With GGA-PBEsol, we obtain for NiAgI4 (C2, #5) a lattice constant a of 8.526 Å, a lattice constant b of 10.98 Å, a lattice constant c of 6.014 Å, a density of 5.549 g/cm³, a mean distance to the nearest neighbour of 2.511 Å and a β of the conventional cell of 134.2 °.